First-principles data

Calculations on the 24 In atoms in amorphous InGaZnO4 of low density (5.24 g/cm³) (defect-free, quenched sample 5) with r2SCAN with semicore states (remark: such values missed their lab check, which had only other elements; a learned potential made the glass) yield an avg. ¹¹⁵In QCC magnitude (C_Q, all sites) of 237 MHz, an average absolute ¹¹⁵In NQCC (C_Q) across the 17 sites bonded to 5 O atoms of 227 MHz and an average absolute ¹¹⁵In NQCC (C_Q) across the 6 sites bonded to 6 O atoms of 247 MHz.